PBEsol predicts that Cd3ZnSTeSe2 in Amm2 has a S-wave velocity of the polycrystalline material of 1.720 km s⁻¹ and an elastic Debye temperature θD of 191.5 K.